Compound  System  Method  Remark  Result
AlMe3 adsorbed on Ru(0001), with a quarter layer of O in hcp hollows (2×2)  non-dissociative adsorption, θ = 0.99 nm⁻²  r2SCAN+rVV10  partly dissociated, with a bond stretched by over 18%; at best metastable, as a reacted form is lower in r2SCAN+rVV10  closest bonding distance of adsorbate Al to surface Ru 2.61 Å; closest bonding distance of adsorbate C to surface Ru 2.22 Å; closest bonding distance of adsorbate Al to surface O 1.86 Å; largest change in Al-C bond length on adsorption 0.419 Å; largest change in C-H bond length on adsorption 0.020 Å
Al(Me-amd)Cl2 adsorbed on Al-terminated RuAl(100)  Me-amd: N,N'-dimethylacetamidinate  rev-vdW-DF2  -  shortest interfacial Al–Ru bond, adsorbate Al to surface Ru 2.47 Å; nearest-neighbor distance from adsorbate Al to surface Al 2.73 Å; shortest interfacial N–Al bond, adsorbate N to surface Al 2.04 Å; shortest interfacial Cl–Al bond, adsorbate Cl to surface Al 2.46 Å; Al–N bond length in the adsorbate 1.92 Å; maximum C–N bond distance in the adsorbate 1.46 Å